First-principles data

1. PdPt2Te3 [Cmc2_1], -1% equibiaxial strain in (001): PET-OMat-S (machine-learned potential) energy relative to the unstrained cell 1.869 meV/atom, mean in-plane stress, positive in tension -1.330 GPa
2. Sr3NbTi2O9 [P4/mmm], -3% biaxial strain in the (001) plane: MACE-MPA-0 (machine-learned potential) energy relative to the unstrained cell 29.06 meV/atom, mean in-plane stress, positive in tension -12.99 GPa
3. ErNbO4 [I-4m2], -1% equibiaxial strain in (001): SevenNet-l3i5 (machine-learned potential) energy relative to the unstrained cell 2.267 meV/atom, mean in-plane stress, positive in tension -2.421 GPa
4. CaSO4 [F-43m], uniaxially strained by -2% along [111]: RPBE energy relative to the unstrained cell 0.854 meV/atom, uniaxial stress, positive in tension -0.482 GPa
5. NbAs [I4_1md], under biaxial strain of +2.4% in the (001) plane, other dimensions fixed: CHGNet 0.3.0 (machine-learned potential) energy relative to the unstrained cell 17.82 meV/atom, mean in-plane stress, positive in tension 5.879 GPa
6. wurtzite SiC, under biaxial strain of +1.5% in the (0001) plane, other dimensions fixed: LAK energy relative to the unstrained cell 8.786 meV/atom, mean in-plane stress, positive in tension 8.870 GPa
7. K4SnS4 [P-43m], +1.5% equibiaxial strain in (001): GGA-PBE energy relative to the unstrained cell 1.222 meV/atom, mean in-plane stress, positive in tension 0.436 GPa
8. InGa3Se4 [P3m1], -1.2% uniaxial strain along [11-20]: revPBE+D3(BJ) energy relative to the unstrained cell 0.803 meV/atom, uniaxial stress, positive in tension -0.835 GPa
9. In3GaSe3S [P3m1], -1.5% biaxial strain in the (0001) plane: PET-MAD-S 1.6+D3(BJ) (machine-learned potential) energy relative to the unstrained cell 3.735 meV/atom, mean in-plane stress, positive in tension -1.514 GPa
10. MgZnO2 [Cm], under biaxial strain of +1.5% in the (001) plane, other dimensions fixed: PET-OMAD-S+D3(BJ) (machine-learned potential) energy relative to the unstrained cell 4.710 meV/atom, mean in-plane stress, positive in tension 4.194 GPa
11. Pt4S3Se4Te [Pm], +1% biaxial strain in the (001) plane: rev-vdW-DF2 energy relative to the unstrained cell 1.131 meV/atom, mean in-plane stress, positive in tension 0.884 GPa
12. SnGeSi2O8 [Cmm2], uniaxially strained by +3.6% along [100], zero transverse strain: MACE-MPA-0+D3(BJ) (machine-learned potential) energy relative to the unstrained cell 17.50 meV/atom, uniaxial stress, positive in tension 15.77 GPa
13. MnCoNi2 [Pmmm], uniaxially strained by -3.6% along [100], zero transverse strain: PET-OMat-S (machine-learned potential) energy relative to the unstrained cell 9.476 meV/atom, uniaxial stress, positive in tension -7.288 GPa
14. YLuSi2O7 [C2], under biaxial strain of +1.6% in the (001) plane, other dimensions fixed: PET-OMAD-S (machine-learned potential) energy relative to the unstrained cell 5.816 meV/atom, mean in-plane stress, positive in tension 4.419 GPa
15. 1T-HfS2 [P-3m1], under biaxial strain of -1.5% in the (0001) plane, other dimensions fixed: PBE+D3(BJ) energy relative to the unstrained cell 5.719 meV/atom, mean in-plane stress, positive in tension -2.782 GPa
16. zinc-blende GaN [F-43m], +1% biaxial strain in the (001) plane: GGA-PBEsol energy relative to the unstrained cell 1.820 meV/atom, mean in-plane stress, positive in tension 2.484 GPa
17. fluorite CaF2, -1.2% equibiaxial strain in (001): GGA-PBEsol energy relative to the unstrained cell 2.376 meV/atom, mean in-plane stress, positive in tension -2.347 GPa
18. BiSbTe3, 2D form, biaxial strain ε∥ = +0.8%: MACE-MPA-0 (machine-learned potential) energy relative to the unstrained cell 0.847 meV/atom, mean in-plane stress, positive in tension 0.503 N/m
19. NbVW2 [P2/m], -1.2% uniaxial strain along [010]: SevenNet-l3i5 (machine-learned potential) energy relative to the unstrained cell 0.911 meV/atom, uniaxial stress, positive in tension -1.503 GPa
20. YNi5 [P6/mmm], +1% biaxial strain in the (0001) plane: MACE-MPA-0 (machine-learned potential) energy relative to the unstrained cell 2.373 meV/atom, mean in-plane stress, positive in tension 2.723 GPa
21. Ba2ZrTiO6 [Amm2], -3% equibiaxial strain in (001): GGA-PBEsol (remark: doubtful) energy relative to the unstrained cell 25.97 meV/atom
22. Sc4In2AlN7 [R3m], +1.5% uniaxial strain along [0001]: GGA-PBE energy relative to the unstrained cell 2.799 meV/atom, uniaxial stress, positive in tension 5.397 GPa
23. ScSn3Si4 [Pm-3m], +1.5% equibiaxial strain in (001): PET-OMat-S (machine-learned potential) energy relative to the unstrained cell 3.541 meV/atom, mean in-plane stress, positive in tension 1.545 GPa
24. Al2AsSb [P3m1], -2% equibiaxial strain in (0001): WC energy relative to the unstrained cell 9.041 meV/atom, mean in-plane stress, positive in tension -2.857 GPa